First-principles data

Calculations on the point defect As_{Se} (next to 3 Hf) in a sheet of VHf3Se8 (As doping level: 4.17%) with GGA-PBEsol (remark: doubtful) yield a change in area per atom of 0.439 %. Calculations on the point defect Cu_{Fe} in a sheet of CoFeTe2 (11.1% Cu-doped, at an in-plane biaxial strain of +0.75%) with GGA-PBEsol (remark: doubtful) yield a change in area per atom of 0.000 %. Calculations on the point defect P_{N} in a sheet of Y2BNBr2 (1 of 4 replaced) with GGA-PBE (remark: doubtful) yield a change in area per atom of -1.484 %.